| Compound | Space group | Case | Theory | Remark | Result |
|---|---|---|---|---|---|
| polar orthorhombic (Pca21) ZrO2 with Ba on 3.12% of the cation sites and compensating vacancies on 1.56% of the O sites | - | clamped to the polar phase's (111) plane at +3% biaxial strain, in its own lowest orientation, one quasi-random Zr31BaO63 cell | DFT-PBEsol | not checked against measurements | ΔE vs. polar Pca21 film 0.0 meV per formula unit |
| rutile SnO2 | P42/mnm | vacancy on O's site, neutral, 1e20 defects/cm³ | r2SCAN + T-matrix and Boltzmann transport | this method missed its lab check; a lower structure may have been missed; this charge state may not be the stable one | ⟨τph-def⁻¹⟩ at 1.5 THz 13 ns⁻¹; ⟨τph-def⁻¹⟩ at 2 THz 180 ns⁻¹; ⟨τph-def⁻¹⟩ at 3 THz 67 ns⁻¹; ⟨τph-def⁻¹⟩ at 4 THz 66 ns⁻¹; ⟨τph-def⁻¹⟩ at 6 THz 47 ns⁻¹; ⟨τph-def⁻¹⟩ at 8 THz 66 ns⁻¹ |
| hydrogenated amorphous silicon-carbon alloy (a-SiC:H) with 42 at.% H (model composition Si₄₀C₄₄H₆₀) | - | reaction Si-H + H2 → Si-H + H2 of one molecule with one Si-H bond, one 1.48 Å bond sampled as typical, leaving H initially bonded to 1 Si, attacked Si lying 1.48 Å from its H neighbour and 1.85, 1.87 and 1.89 Å from its three C neighbours | r2SCAN on r2SCAN+rVV10 geometries | the same calculation in r2SCAN+rVV10 missed its lab check on reaction energies; the glass is a bond-switching model; an exchange, so it measures only a rearrangement of the glass | E(reacted glass) + E(gas-phase by-product) − E(pristine glass) − E(gas-phase reactant) 0.00 eV |
| Ti₂PbC | P6₃/mmc, hexagonal | - | PBEsol + Boltzmann transport | the same calculation in r2SCAN missed its lab check | ρa(373 K), phonon-limited 18.0 micro-ohm cm; ρc(373 K), phonon-limited 61.8 micro-ohm cm; directionally averaged electron-phonon resistivity at 373 K 23.6 micro-ohm cm |
| clean α-Al₂O₃(0001) surface | - | surface Al atom (bonded to 6 O; 0.7 Å below the adsorbate-free surface's top heavy atom) beside reacted SiH3Cl (split into SiH3 (on O) and Cl (on Al)), at a coverage of 0.73/nm² | HSE06 ΔSCF on r2SCAN+rVV10 geometries | its lab check passed, but had no case like this; its calibration, in a metal, may not carry over; other products may be lower | Al 2p3/2 core ionization energy (relative to the vacuum level of the surface with no adsorbate, calibrated using one experimental peak) 78.65 eV |
| dissociative electron attachment to gas-phase CrOCl₂ yielding Cl⁻ and CrOCl | - | - | PBE0-D3(BJ)//ωB97X-D3(BJ) | not checked against measurements | thermochemical threshold at 0 K 0.06 eV |
| monoclinic zirconium dioxide | P2₁/c, monoclinic | H–vacancy complex (Hᵢ–V_O), charge -2, spin 1/2, on the O site with 4 Zr at a mean 2.21 Å, about C1 symmetry, nucleus: Zr with 1 H at 1.98 Å and 6 O at 2.12 to 2.31 Å, 3.28 Å from the atom with the most spin | DD-PBE0 on HSE06 geometries | not checked against measurements | ⁹¹Zr quadrupole coupling constant CQ -15.3 MHz |
| bare TiN(100) against amorphous Al₂O₃ terminated by 7.2 OH per nm² | - | initial uptake of bis(ethylbenzene)molybdenum after the inhibitor pyridine (100 Pa; a full layer wherever it stays), 10 Pa precursor partial pressure | transition-state theory on rev-vdW-DF2//r2SCAN+rVV10 (no better than guessing on published processes) | this method missed its lab check on sticking probabilities; first steps on ideal surfaces, not a film's selectivity; one patch of a glass that a learned potential made; the limits are for a further step that takes 1 s or no time; the slab has a lower form; this approach missed its lab check on selectivity; uptake on Al2O3 may be too low; uptake on TiN(100) is rough | lower bound of log10 of the TiN(100)-to-Al₂O₃ uptake-rate ratio at 250 °C -14.3; lower bound of log10 of the TiN(100)-to-Al₂O₃ uptake-rate ratio at 350 °C -11.9; log10 of the TiN(100)/Al₂O₃ uptake rate ratio, upper limit, at 250 °C -10.9; log10 of the TiN(100)/Al₂O₃ uptake rate ratio, upper limit, at 350 °C -6.8 |
| OH⁻ attack on a Si(OH)₂F-OSi(OH)₃ cluster representing SiO₂ with Si–O bond rupture in aqueous medium | - | associative pathway, 3 additional explicit waters, etchant concentration 1 mol/L | r2SCAN-D4/SMD//B3LYP-D4 | this method missed its lab check; the change with temperature is unreliable | decadic logarithm of the Eyring–Polanyi rate per bond in s⁻¹ at 80 °C with etchant at 1 mol dm⁻³ 6.6 |
| clean molybdenum (110) surface | - | reaction Hf(MeCp)2Me(OMe) → Hf(MeCp)2(OMe)* + Me* (Hf(MeCp)2Me(OMe) = methoxo(methyl)bis(methylcyclopentadienyl)hafnium), 1.12 nm² periodic slab, gas held at 10 Pa | transition-state theory on r2SCAN+rVV10 | this method missed its lab check on sticking probabilities; crowded by its periodic images; the adsorbed molecule has a nearly broken bond; with estimated vibrations | Arrhenius activation energy for reaction from the adsorbed state (250 °C) 0.98 eV; log10 of the first-order pre-exponential factor for reaction of the adsorbed species in s⁻¹ at 250 °C 12.5; lg(k/s⁻¹) for the reaction starting from the adsorbed state, 250 °C 3.0 |
| InGaZnO₄ (amorphous) | - | O atom (bonded to 1 In, 1 Ga and 2 Zn; 2.85 Å from the defect) at an O vacancy holding one H (charge -1; as H on metal; the missing O was bonded to 2 In, 1 Ga and 1 Zn; nearest metals Zn at 1.6 Å, Ga at 2.2 Å, In at 2.4 Å, Ga at 3.1 Å and In at 3.3 Å) | DFT-r2SCAN | not checked against measurements; a learned potential made the glass; metals trap two of the electrons, and in HSE06 such forms are almost never as stable as charge +1; without the cell's charged background, about 0.2 eV higher per unit of positive charge; with the core hole its sign may differ | O 1s binding energy shift in the initial-state approximation, relative to the O mean in the pristine film 0.15 eV; initial-state ΔBE(O 1s) vs. the same atom without the defect 0.14 eV |
| gaseous RhCp(CO) | - | name: carbonyl(cyclopentadienyl)rhodium | ωB97M-V//ωB97X-D3(BJ) | not checked against measurements; a ground state's spin is unsure | vertical ionisation energy (VIE) 6.98 eV; AIE 6.74 eV; vertical electron affinity 1.06 eV; adiabatic electron affinity 1.44 eV |
| (111)-oriented Si slab with one Si-H bond per top atom, to which 5.2 HCl per nm² is then added | - | recoil ejection of SiCl3 from the surface, COM kick to SiCl₃ along the outward normal, 1 Si-Si bond to slab, group's Si at depth 1.72 Å from topmost atom, A_cell = 1.15 nm², T = 0 K | HSE06 on r2SCAN geometries | the same calculation in r2SCAN missed its lab check on differences between elements' cohesive energies | ΔE for removal of neutral SiCl₃ to infinity (all atoms frozen) 3.05 eV |
| wurtzite AlN | P63mc | Be on Al's site next to a vacancy of Al, net spin 1 μB at charge +1 and 0 μB at charge 0, in a metastable form at charge +1 | DFT-HSE06 | the same atoms are lower as another defect; may be a broken-symmetry spin state; the spin is unsure | donor level (+1/0) above Ev 0.54 eV; donor level (+1/0) below Ec 5.05 eV |
| dissociation of adsorbed CH₃C(CH₂)CHC(CH₂)CH₂ into adsorbed CH₃C(CH)CHC(CH₂)CH₂ and H on Ru(10-15) | - | - | harmonic transition-state theory on rev-vdW-DF2 | this method missed its lab check on barriers | base-10 logarithm of the forward reaction rate constant in s⁻¹ at 200 °C 6.6; base-10 logarithm of the forward reaction rate constant in s⁻¹ at 300 °C 7.8; base-10 logarithm of the forward reaction rate constant in s⁻¹ at 400 °C 8.7; log10 of the site-normalized backward rate constant in s⁻¹ at unit coverages, 300 °C 8.2 |
| Ag at the Σ19 (331)[1-10] symmetric tilt grain boundary in fcc Cu | - | substituting for Cu, 0.9 solute atoms per nm² | LAK + Landauer transport | the same calculation in r2SCAN missed its lab check on pure metals' clean boundaries; may not be converged | ΔRA relative to the clean boundary 0.016 fΩ m²; areal resistance 0.280 fΩ m²; R̄ 24.4 %; Landauer–Büttiker conductance per unit area 0.8721 ×10¹⁵ S/m² |